Calculated properties

[optB88-vdW//rev-vdW-DF2] SiH2Cl2 adsorbed on Si-terminated NiSi2(111) precovered with 1.7 PF3 per nm², 1.15 nm² cell (remark: the same calculation in rev-vdW-DF2 missed its lab check on clean surfaces; an adsorbed state may be short-lived): energy of adsorption (negative = exothermic) = -0.53 eV, weakening of adsorption relative to the clean surface (positive if weaker) = -0.08 eV
[PBEsol on rescaled r²SCAN geometries] Ni2Si [Pnma], free-standing 0.74 nm thick (010) film, 4 atomic layers (remark: this method missed its lab check on elements' work functions): work function = 5.03 eV
[DFT (r2SCAN)] amorphous ternary oxide containing indium and gallium in a mole ratio of 3 to 1, Ga atom (bonded to 4 O at 1.81 to 1.89 Å), defect-free, quenched sample 8 (remark: such values missed their lab check; a learned potential made the glass): ⁷¹Ga NMR quadrupolar coupling parameter C_Q = -17.7 MHz, asymmetry parameter of the nuclear quadrupole interaction = 0.50
[rev-vdW-DF2] Rh(acac)(CO)2 adsorbed on O-precovered Rh(211) (7.9 O/nm²), 1.78 nm² cell, acac: acetylacetonate (remark: this method missed its lab check on clean surfaces; the surface itself rearranges; an adsorbed state may be short-lived; it binds differently on the clean surface): weakening of adsorption relative to the clean surface (positive if weaker) = 2.56 eV
[HSE06+D3(BJ)] near-interfacial O vacancy in the am-Al2O3/SnO(001) heterostructure, 1.7 Å into the amorphous Al2O3 from interface 1, total charge 0, reaction: the O vacancy + H2 → 2 H on its cations (remark: one path at one site in one model; not checked against measurements): initial-state energy, EIS, with the lone neutral site and H2 in the gas phase as the energy zero = -0.17 eV, saddle-point energy relative to the neutral site and H2 at infinite separation = 0.72 eV, energy of the reaction-path end point relative to the neutral site and H2 at infinite separation = -0.92 eV
[PBE0-D3(BJ)/SMD//B3LYP-D4] the aqueous cleavage of the Si-O bond of Si(OH)-O at a corner of the cube Si8O12, whose other corners bear H (a cluster model of SiO2) by water (helped by H3PO4), 3 further explicit waters, etchant at 1 mol/L, associative path (remark: this method missed its lab check; the change with temperature is unreliable): decadic logarithm of the Eyring–Polanyi rate per bond in s⁻¹ at 80 °C with etchant at 1 mol dm⁻³ = -2.6, decadic logarithm of the Eyring–Polanyi rate per bond in s⁻¹ at 160 °C with etchant at 1 mol dm⁻³ = -1.8
[hybrid DFT (HSE06)] 4H-silicon carbide, Sc–Mg complex (Sc_Si–Mg_Si), 4H polytype, charge -1, spin 1, on the hexagonal site of Si and the quasi-cubic site of Si, about C1 symmetry, nucleus: Mg with 4 C at 2.06 to 2.14 Å, part of the defect, 2.09 Å from the atom with the most spin (remark: the ground state is unsure): CQ(²⁵Mg) = -14.3 MHz, nuclear quadrupole coupling asymmetry η = 0.82, net spin within the atom's Voronoi cell = 0.073 electrons, s-orbital spin population in the atom's PAW sphere = -0.004 electrons, local p-channel spin population (PAW-sphere projection) = 0.024 electrons, atomic d spin population ρd (PAW sphere) = 0.011 electrons
[PBEsol on HSE06 geometries] theta-aluminum oxide [C2/m], oxygen divacancy (V_O–V_O), charge +1, spin 1/2, on the O site with 3 Al at a mean 1.83 Å and the O site with 3 Al at a mean 1.79 Å, about C1 symmetry, nucleus: O with 4 Al at 1.84 to 1.99 Å, 4.19 Å from the atom with the most spin (remark: this charge is never the stable one): ¹⁷O Fermi contact term = -29.3 MHz, ¹⁷O anisotropic HFCC A_aniso (A∥ = A_iso + 2A_aniso) = -3.45 MHz, oxygen-17 quadrupole coupling constant (QCC) = -1.68 MHz, net spin within the atom's Voronoi cell = 0.030 electrons
[DFT (r2SCAN)] additional iridium atom in the amorphous MgSiO3 matrix, Fermi level at mid-gap (remark: not checked against measurements; a learned potential made the glass): minimum-energy charge state q = 0.00 e
[HSE06 (relaxed in HSE06)] oxygen vacancy in amorphous In–Sn–Zn–O (In:Sn:Zn = 1:1:1), mean over sites (remark: a learned potential made the glass; not checked against measurements): lowest one-hop vacancy diffusion barrier, q = +2 = 0.60 eV
[HSE06 on r²SCAN geometries] amorphous ternary oxide containing gallium and zinc in a mole ratio of 1 to 5, Zn atom (bonded to 4 O; 2.88 Å from the defect) at an O vacancy holding one H (charge -1; as H on metal; the missing O was bonded to 1 Ga and 2 Zn; nearest metals Ga at 1.5 Å, Zn at 1.5 Å, Zn at 1.9 Å, Zn at 3.1 Å and Zn at 3.2 Å) (remark: such values missed their lab check; a learned potential made the glass; it may ionize in a larger cell; metals trap two of the electrons, and in HSE06 such forms are almost never as stable as charge +1): QCC C_Q for Zn-67 = -21.5 MHz
[PBEsol on HSE06 geometries] monoclinic HfO2 [P21/c], Ca on Hf's site next to interstitial Cu, charge +2, spin 1/2, about C1 symmetry: total spin population on the Ca atoms = 0.01 electrons, total spin population on the Cu atoms = 0.00 electrons, total spin population on the Hf atoms = -0.03 electrons, total spin population on the O atoms = 1.02 electrons
[DFT (r2SCAN)] tungsten mononitride [Pm-3m], Ar bound to the N vacancy, Ar next to 4 W and 8 N, including the vacancy's formation, Ar taken from Ar gas, removed N referred to the pure element (remark: not checked against measurements): energy of solution ΔE_sol (ZPE not included) = 8.65 eV, zero-point-corrected energy of solution ΔE_sol = 8.70 eV
[DD-PBE0 on r²SCAN+rVV10 geometries] TiO2 (rutile, 12 f.u.) with B-for-Ti substitution (×3) and interstitial B (×1), lowest arrangement found, stress-free, space group P1 (remark: not checked against measurements; the rutile cell is partly reconstructed; the rutile cell can't hold a distortion that may lower it): calculated band-gap energy = 3.93 eV
[rev-vdW-DF2] unpassivated (110) face of rutile-structured TiO2, ordered monolayer of the thiol C6H6S (R-SH → RS* + H*, R = phenyl, H* on a surface anion), 5.23 molecules per nm², 2 per cell (remark: this kind of calculation missed its lab check; sensitive to the slab's thickness; such tilts were far too large; not every molecule is bonded to the surface; protons moved, so the layer isn't quite the equation's product): average cant angle of the tails, measured from the surface normal = 56.5 deg
[r²SCAN+rVV10] bond-switch-generated a-SiO2 of normal density, reaction Si-O + H2 → Si-H + H-O of one molecule with one Si-O bond, at one 1.62 Å bond picked for a low transition state, with the attacked Si bonded to 4 O, and the leaving O to 2 Si at an angle of 122° to the bond, in the product (remark: the glass is a bond-switching model; the attacked bond doesn't fully break): Bader charge on Si at the site of attack = 3.15 e, q_Bader(leaving O) = -1.53 e, partial charge (Bader) on the attacking H of the molecule = -0.67 e, AIM charge on the hydrogen atom being transferred = 0.70 e
[DFT (LDA)] perovskite-phase KNbO3, (111) film at 0% biaxial strain, space group R3m (remark: not checked against measurements; functionals give different space groups): deformation energy vs. the unstressed lattice = 0.0 meV per formula unit, avg. in-plane stress (tensile +, compressive −) = 0.0 GPa
[r²SCAN molecular dynamics] β-Si3N4(10-10) with 4.5 NH2 and 4.5 NH per nm², recoil ejection of N from the surface, kick along the outward normal to the N atom, which has 3 N-Si bonds to the surface and lies 2.70 Å below the highest atom, 1.32 nm² cell at 0 K, one trajectory after a recoil of 17.59 eV: m(N) within the atomic spheres at t = 3.53 fs = 0.00 μB, m(N) within the atomic spheres at t = 7.42 fs = 0.00 μB, m(N) within the atomic spheres at t = 11.32 fs = 0.00 μB, m(N) within the atomic spheres at t = 17.73 fs = 1.10 μB, m(N) within the atomic spheres at t = 26.86 fs = 1.48 μB, m(N) within the atomic spheres at t = 37.25 fs = 1.72 μB
[ωB97M-V/C-PCM//B3LYP-D4] aqueous-phase reaction between Br2 and Al(OH)2(PH2)(H2O) forming PH2Br and AlBr(OH)2(H2O), undissociated molecules at 1 mol/L in pure water, no explicit solvent (remark: checked against only a few measurements): ΔG_rxn at 25 °C = -245.5 kJ mol⁻¹
[ωB97M-V/C-PCM//B3LYP-D4] the aqueous cleavage of the Ge-N bond of GeF3-NHGe(OH)3 (a cluster model of the oxidised surface of a nitride of Ge) by water, 3 further explicit waters, in pure water, associative path (remark: this method missed its lab check): Gibbs free energy of the fourth intermediate (adduct) relative to the separated reactants at 25 °C = -46.1 kJ mol⁻¹, Gibbs free energy of the fifth transition state (Ge–N bond cleavage) relative to the separated reactants at 25 °C = -16.7 kJ mol⁻¹, Gibbs free energy of the product complex relative to the separated reactants at 25 °C = -61.3 kJ mol⁻¹
[BEEF-vdW on rescaled rev-vdW-DF2 geometries] diffusion of subsurface N toward the Mo(100) surface, 1.3 N atoms/nm², from its most stable site 2.15 to 4.3 Å deep to that up to 2.15 Å deep (remark: the same calculation in rev-vdW-DF2 missed its lab check): energy barrier for the entire pathway, neglecting zero-point vibrational energy = 0.90 eV
[harmonic transition-state theory on r²SCAN+rVV10//rev-vdW-DF2] surface dissociation step CO(ad) → C(ad) + O(ad) on CoAl(110), Al/Co termination (remark: the same calculation in rev-vdW-DF2 missed its lab check on barriers; the slab's lower magnetic state isn't used): log10 of the reverse reaction rate per site in s⁻¹ at unit coverages and 300 °C = -3.2
[scalar-relativistic CCSD(T)] neutral La atom interacting with a neutral Re atom in vacuum, lowest electronic state found, classical scattering by the repulsive part of the potential, by centre-of-mass energy (remark: not checked against measurements; less sure, as one determinant describes the pair poorly): momentum transfer cross-section σmt at a collision energy of 300 eV = 3.71 Å²
[r²SCAN ΔSCF] amorphous In-Ga-Zn-O (In:Ga:Zn = 2:1:2), O atom (neighbours Ga at 1.84 Å (which has 4 O), Zn at 1.99 Å (3 O), In at 2.14 Å (5 O); 2.62 Å from the defect) at an O vacancy with one H 2.3 Å away (charge -1; as H on metal; the missing O was bonded to 2 In and 1 Zn; the metals nearest to the vacant site are In at 1.6 Å, In at 1.8 Å, Zn at 2.3 Å, Zn at 2.8 Å and Zn at 3.3 Å) (remark: not checked against measurements; a learned potential made the glass; metals trap two of the electrons, and in HSE06 such forms are almost never as stable as charge +1; without the cell's charged background, about 0.2 eV higher per unit of positive charge): XPS chemical shift ΔEb of the O 1s level relative to its mean in the defect-free film = -0.15 eV